First-principles data

When tetragonal LiCuO2 [#88] is calculated with HSEsol, the computed band gap is 2.14 eV. We ran r2SCAN+rVV10 on monoclinic Si2NF5 [#4] and found that its computed band gap is 6.41 eV. When CrB-type YCo is calculated with r2SCAN, the density is 5.86 g/cm^3, the energy relative to the most stable decomposition products is 18 meV per atom, the atomization energy per atom is 4.51 eV/atom and the N(EF) is 0.26 per eV per atom. We ran r2SCAN on orthorhombic NbReF8 [#65] and found that its magnetic moment per atom is 0.00 μB per atom. When hexagonal Ba2PtAlSi2 [#187] is calculated with r2SCAN, the V/N is 26.8 Å3/atom. When orthorhombic KMg4Bi3 [#63] is calculated with PBE, the computed minimum direct energy gap is 0.11 eV. When orthorhombic Sr2CoO3Cl [#59] is calculated with r2SCAN+rVV10, the density is 4.93 g/cm^3, the energy relative to the most stable decomposition products is 10 meV per atom and the atomization energy per atom is 5.16 eV/atom. We ran PBE on V5Ga3 [I4/mcm] and found that its modulus of rigidity is 81 GPa and its modulus of elasticity is 208 GPa.